Se$_4$SnTi, 2D form, biaxial strain ε$_∥$ = +1.5%
functional: DFT (r2SCAN)
remark: doubtful
density of states within about 0.2 eV of the Fermi level: 0.197 states/eV per atom

ordered NiGe$_{0.5}$Si$_{0.5}$ (space group P2$_1$)
functional: DFT (r2SCAN)
density of states within about 0.2 eV of the Fermi level: 0.336 states/eV per atom

TaSi3C2Ge2 (space group P3m1)
functional: rev-vdW-DF2
density of states within about 0.2 eV of the Fermi level: 0.220 states/eV per atom

MoNbSe$_6$V$_2$ (space group R3)
functional: DFT (r2SCAN)
remark: doubtful
density of states within about 0.2 eV of the Fermi level: 0.382 states/eV per atom
spin polarisation near the Fermi level: 8.01 %
largest spin moment on one atom: 2.035 μB

PtNiAl3 (space group P3m1), +1.6% uniaxial strain along [1-100], other dimensions held
functional: DFT-PBE
density of states within about 0.2 eV of the Fermi level: 0.221 states/eV per atom
energy relative to the unstrained cell: 2.639 meV/atom
uniaxial stress, positive in tension: 3.483 GPa

GaTa (space group Cmmm), -3% axial strain in the [010] direction
functional: rSCAN
density of states within about 0.2 eV of the Fermi level: 0.348 states/eV per atom
mean Fermi velocity: 6.146 10⁵ m/s
uniaxial stress, positive in tension: -3.376 GPa

Nb6SiAs (space group Pm-3)
functional: DFT-PBE
density of states within about 0.2 eV of the Fermi level: 0.976 states/eV per atom

WMoAs2I2 (space group P-6m2)
functional: DFT (LDA)
density of states within about 0.2 eV of the Fermi level: 0.961 states/eV per atom

MoNbS$_2$Se$_2$ (space group P3m1)
functional: PBE+D3(BJ)
density of states within about 0.2 eV of the Fermi level: 0.469 states/eV per atom

AuAg3 (space group P63/mmc)
functional: PBE+D3(BJ)
remark: doubtful
density of states within about 0.2 eV of the Fermi level: 0.305 states/eV per atom

Al$_2$As$_3$Ga$_3$N$_2$ (space group R3m)
functional: PBE+D3(BJ)
density of states within about 0.2 eV of the Fermi level: 0.087 states/eV per atom

WC-type NbN (space group P-6m2), -1.5% biaxial strain in the (0001) plane
functional: RPBE
density of states within about 0.2 eV of the Fermi level: 0.100 states/eV per atom
energy relative to the unstrained cell: 11.45 meV/atom
mean in-plane stress, positive in tension: -11.28 GPa

NbAsI (space group P3m1)
functional: PBE+D3(BJ)
density of states within about 0.2 eV of the Fermi level: 0.778 states/eV per atom
mean Fermi velocity: 3.601 10⁵ m/s

CuO$_3$Si (space group Pmn2$_1$), P = 2 GPa
functional: DFT (LDA)
density of states within about 0.2 eV of the Fermi level: 0.331 states/eV per atom

face-centered cubic Ag, P = 1.5 GPa
functional: PBE+D3(BJ)
density of states within about 0.2 eV of the Fermi level: 0.262 states/eV per atom
mean Fermi velocity: 14.26 10⁵ m/s
Drude plasma energy (mean over directions): 9.257 eV
resistivity times mean free path, ρλ (mean over directions): 8.315 10⁻¹⁶ Ω m²
measured: Ag (Fm-3m) at ambient pressure: plasma energy 9.2 eV (Drude plasma energy)

ClCrMgP (space group R3m)
functional: PBE+D3(BJ)
density of states within about 0.2 eV of the Fermi level: 0.356 states/eV per atom
mean Fermi velocity: 2.633 10⁵ m/s
spin polarisation near the Fermi level: 95.83 %
largest spin moment on one atom: 3.581 μB

tetragonal NbHfO₄ (space group No. 115)
functional: DFT-PBEsol
density of states within about 0.2 eV of the Fermi level: 0.651 states/eV per atom

CGe$_8$Si (space group Imm2), +2.25% [100]/[010] shear strain
functional: DFT-PBE
density of states within about 0.2 eV of the Fermi level: 0.107 states/eV per atom
energy relative to the unstrained cell: 1.288 meV/atom
shear stress: 0.872 GPa

PbSi2 (space group P3m1)
functional: DFT (r2SCAN)
density of states within about 0.2 eV of the Fermi level: 0.054 states/eV per atom
shear modulus (Hill average): 37.60 GPa
Young's modulus (Hill average): 93.13 GPa
elastic constant C11: 112.4 GPa
elastic constant C12: 36.00 GPa
elastic constant C13: 27.81 GPa

SeSnTe (space group P3m1), lattice fixed to that of PtSeTe
functional: rev-vdW-DF2
density of states within about 0.2 eV of the Fermi level: 0.406 states/eV per atom
mean Fermi velocity: 9.110 10⁵ m/s
shear modulus (Hill average): 17.92 GPa
Young's modulus (Hill average): 51.25 GPa
elastic constant C11: 154.8 GPa
elastic constant C12: 87.60 GPa

Cr3Si-type Nb$_3$Pt
functional: DFT-PBEsol
density of states within about 0.2 eV of the Fermi level: 1.210 states/eV per atom

Al$_2$Mo$_3$Nb$_3$ (space group Pmm2), +1.6% axial strain in the [100] direction
functional: DFT-PBEsol
density of states within about 0.2 eV of the Fermi level: 0.918 states/eV per atom
energy relative to the unstrained cell: 3.477 meV/atom
uniaxial stress, positive in tension: 4.467 GPa

AlCo$_2$IrTi$_2$ (space group Amm2)
functional: vdW-DF-cx
density of states within about 0.2 eV of the Fermi level: 0.765 states/eV per atom

ordered Hf$_{0.5}$Ti$_{0.5}$N (space group P4/mmm)
functional: WC
density of states within about 0.2 eV of the Fermi level: 0.392 states/eV per atom
mean Fermi velocity: 7.658 10⁵ m/s

ordered HgS$_{0.5}$Te$_{0.5}$ (space group P4/mmm)
functional: PBEsol+U
density of states within about 0.2 eV of the Fermi level: 0.477 states/eV per atom
mean Fermi velocity: 6.797 10⁵ m/s

ordered W$_{0.5}$Mo$_{0.5}$ (space group Cmmm), +1.6% axial strain in the [001] direction
functional: DFT-PBE
density of states within about 0.2 eV of the Fermi level: 0.554 states/eV per atom
mean Fermi velocity: 7.598 10⁵ m/s
uniaxial stress, positive in tension: 4.992 GPa

ordered HfSi$_{0.5}$Ge$_{0.5}$ (space group Pmmm)
functional: DFT (LDA)
density of states within about 0.2 eV of the Fermi level: 0.426 states/eV per atom

A7 Sb
functional: PBE+D3(BJ)
remark: doubtful
density of states within about 0.2 eV of the Fermi level: 0.075 states/eV per atom
energy relative to the Pm-3m structure: -39.11 meV/atom

C$_2$Ge$_2$PbSi$_3$ (space group Amm2)
functional: DFT-PBE
density of states within about 0.2 eV of the Fermi level: 0.244 states/eV per atom

BaNaP$_6$ (space group Cm)
functional: DFT (r2SCAN)
density of states within about 0.2 eV of the Fermi level: 0.181 states/eV per atom

FeO$_2$Pb (space group P4/mmm)
functional: DFT-PBEsol
density of states within about 0.2 eV of the Fermi level: 0.547 states/eV per atom
mean Fermi velocity: 3.177 10⁵ m/s
spin polarisation near the Fermi level: -71.60 %
largest spin moment on one atom: 2.829 μB

HfZrN2 (space group C2/m), -3.6% uniaxial strain along [010]
functional: DFT-PBE
density of states within about 0.2 eV of the Fermi level: 0.304 states/eV per atom
energy relative to the unstrained cell: 17.86 meV/atom
uniaxial stress, positive in tension: -13.70 GPa